Calculated properties

When NbVAg8 (Cmmm) is calculated with r2SCAN, the formation energy is 0.17 eV atom⁻¹.

We ran PET-OMAD-S (machine-learned potential) on MgInCu3Ag (R3m) and found that its B_0 is 98 GPa.